[DFT (PBEsol)] monoclinic GaIn₂K₃O₆ in C2/m (remark: doubtful): directionally averaged hole effective mass (harmonic mean) = 1.689 mₑ
[DFT (r2SCAN)] cubic TiZrBa₂S₆ in Fm-3m (remark: doubtful: the gap is so narrow that the bands may be inverted): directionally averaged hole effective mass (harmonic mean) = 0.586 mₑ
[EV93] tetragonal AuRaSeF in P4/nmm: directionally averaged hole effective mass (harmonic mean) = 0.593 mₑ
[DFT (r2SCAN)] triclinic TlScLi₂S₂Se₂ in P1 (remark: doubtful): directionally averaged hole effective mass (harmonic mean) = 1.203 mₑ
[MVS] tetragonal CaMg₅N₂Bi₂ in I4/mmm: directionally averaged hole effective mass (harmonic mean) = 0.208 mₑ
[DFT (PBEsol)] Y2SiGeO7 in P21/m: directionally averaged hole effective mass (harmonic mean) = 3.253 mₑ, Voigt–Reuss–Hill shear modulus = 54.25 GPa, Young's modulus E in the Hill approximation = 138.8 GPa, highest zone-center phonon frequency of the computed cell = 978.3 cm^-1, Y₂Si₂O₇–Y₂Ge₂O₇ mixing energy (P21/m endmembers as reference) = 0.174 meV/atom, νH = 0.280
[SCAN+rVV10] tetragonal MgLiKTe₂ in I-4m2: directionally averaged hole effective mass (harmonic mean) = 0.687 mₑ
[SCAN+rVV10] tetragonal CdNa₂GeS₄ in I-4 (remark: doubtful): directionally averaged hole effective mass (harmonic mean) = 0.721 mₑ
[DFT (r2SCAN)] triclinic Rb₃CsH₄Se₄ in P1: directionally averaged hole effective mass (harmonic mean) = 0.989 mₑ, Voigt–Reuss–Hill shear modulus = 4.61 GPa, Young's modulus E in the Hill approximation = 12.19 GPa, highest zone-center phonon frequency of the computed cell = 2367 cm^-1, CsHSe–RbHSe mixing energy (P-1 endmembers as reference) = 4.478 meV/atom, νH = 0.321
[DFT (PBEsol)] In2Al3As4Sb in Cm: directionally averaged hole effective mass (harmonic mean) = 0.128 mₑ, Voigt–Reuss–Hill shear modulus = 31.60 GPa, Young's modulus E in the Hill approximation = 80.88 GPa, νH = 0.280, Vickers hardness HV from an empirical formula = 4.772 GPa
[DFT (r2SCAN)] Cs2MoOBr5 in I4mm: directionally averaged hole effective mass (harmonic mean) = 2.433 mₑ, largest local spin magnetic moment μ_spin = 0.475 Bohr magnetons
[DFT (r2SCAN)] triclinic AlGa₂InSb₃As in P1: directionally averaged hole effective mass (harmonic mean) = 0.105 mₑ, highest zone-center phonon frequency of the computed cell = 321.1 cm^-1, In₃AlSb₃As–Ga₃AlSb₃As mixing energy (Cm endmembers as reference) = 6.371 meV/atom